Simulation summary

According to optB88-vdW, the (11-20) face of Co3AgCu2 in P3m1, trigonal (6.4 Å thick film) has a density of states within about 0.2 eV of the Fermi level of 0.953 states/eV per atom, a spin polarisation near the Fermi level of -63.69 % and a largest spin moment on one atom of 1.873 μB.

According to MS0, a neutral O interstitial in TaW4N5 in Cm (30-atom cell) has a density of states within about 0.4 eV of the Fermi level of 0.367 states/eV per atom.

According to DFT (r2SCAN), the (11-20) face of Cd3Hg2SeTe4 in R3m, rhombohedral (9.1 Å thick film) has a surface energy of 0.2 J/m2.

According to hybrid DFT (HSE06), CuGaSi2O6 in R3, rhombohedral (remark: doubtful) has a computed widest gap near the Fermi level of 2.435 eV.

At the DFT-PBEsol level, the (010) face of Hf2ZrIn3 in Cmmm, orthorhombic (13.1 Å thick film) shows a density of states within about 0.2 eV of the Fermi level of 0.686 states/eV per atom.

According to hybrid DFT (HSE06), the (100) face of NpCu2Ge2 in I4/mmm, tetragonal (4.0 Å thick film) has a computed band gap of 0.0 eV.

According to hybrid DFT (HSE06), a neutral B interstitial in Al2B4N5As in R3 (48-atom cell) has a computed widest gap near the Fermi level of 1.256 eV, a computed gap between filled and empty levels of 1.139 eV, a net spin moment of the cell of 1 μB and a largest spin moment on one atom of 0.136 μB.

At the hybrid DFT (HSE06) level, the (11-20) surface of Ba4CaTe5 in R-3m (4.8 Å film) shows a computed smallest direct gap of 3.114 eV.

According to BLYP, the (001) face of V3Cu2 in I4/mmm, tetragonal (6.9 Å thick film) (remark: doubtful: it includes the strain energy of another functional's geometry) has a surface energy of 1.6 J/m2.

At the DFT-PBEsol level, ZrFeSb in P63mc, hexagonal shows a density of states within about 0.2 eV of the Fermi level of 0.718 states/eV per atom, a spin polarisation near the Fermi level of -84.62 %, a shear modulus (Hill average) of 66.27 GPa, a Young's modulus (Hill average) of 171.3 GPa, an elastic constant C11 of 242.6 GPa and an elastic constant C12 of 124.2 GPa.

According to HSE03, HfNbNi2Si4 in P4mm has a density of states within about 0.4 eV of the Fermi level of 0.261 states/eV per atom and a spin polarisation near the Fermi level of 1.69 %.

At the hybrid DFT (HSE06) level, a neutral Ru-site vacancy (next to 2 Cu, 6 Ru and 6 Ta) in Ta3Ru4Cu in Pmmm, orthorhombic (relative to the pure elements, supercell of 32 atoms) (remark: doubtful: it includes the strain energy of another functional's geometry) shows a defect formation energy of 2.7 eV.

According to r²SCAN+SOC, the (110) face of MgRuRhSi in F-43m, cubic (6.3 Å thick film) has a work function of 4.3 eV.

According to hybrid DFT (HSE06), Ge-site Ti in alpha-cristobalite germanium(IV) oxide in P41212, tetragonal (1/8 substitution) (remark: doubtful: it includes the strain energy of another functional's geometry) has a substitution energy of -4.3 eV.

According to HISS, a neutral Cu-on-Al antisite defect in TiCuAl in P-6m2, hexagonal (36-atom simulation cell) has a density of states within about 0.4 eV of the Fermi level of 0.534 states/eV per atom.

At the DFT-PBEsol level, the (10-10) face of BaSr2Ag6 in P6/mmm, hexagonal (14.2 Å thick film) shows a work function of 3.4 eV.

According to r²SCAN+rVV10, the (100) face of Rh4CoNi5 in C2/m, monoclinic (19.1 Å thick film) has a density of states within about 0.2 eV of the Fermi level of 0.896 states/eV per atom, a spin polarisation near the Fermi level of -56.00 % and a largest spin moment on one atom of 2.217 μB.

At the hybrid DFT (HSE06) level, Mg-site Pd in antifluorite magnesium methanide (with 2.5% palladium) shows a computed widest gap near the Fermi level of 0.744 eV, a computed gap between filled and empty levels of 0.370 eV, a net spin moment of the cell of 2 μB and a largest spin moment on one atom of 0.498 μB.

At the hybrid DFT (HSE06) level, B substituting for Zn (4-fold site) in Zn2HfO4 in Imma (1 in 8) shows a computed widest gap near the Fermi level of 2.766 eV and a computed gap between filled and empty levels of 0.000 eV.

According to DFT (r2SCAN), V substituting for Ru in CsCl-type RuSi in Pm-3m (1 in 16) has a lattice constant a of 2.913 Å, a mean distance from the doped site to its 8 nearest neighbours of 2.482 Å and a change in volume per atom of -0.027 %.

At the BLYP level, Ba-site Sr in LiBa2RuO6 in Fm-3m, cubic (1/8 substitution) shows a density of states within about 0.4 eV of the Fermi level of 0.551 states/eV per atom, a net spin moment of the cell of 0.001 μB and a largest spin moment on one atom of 0.000 μB.

According to DFT (r2SCAN), the (010) face of Mn3Fe2Co in Cmm2, orthorhombic (3.9 Å thick film) has a surface energy of 1.9 J/m2.

At the hybrid DFT (HSE06) level, a neutral In interstitial in BaMg4In8 in C2/m, monoclinic (26-atom simulation cell) (remark: doubtful) shows a density of states within about 0.4 eV of the Fermi level of 0.341 states/eV per atom.

At the BEEF-vdW level, B substituting for C (site 1 of 4) in Si8C7Ge in Amm2 (1 in 14) shows a substitution energy of 1.0 eV.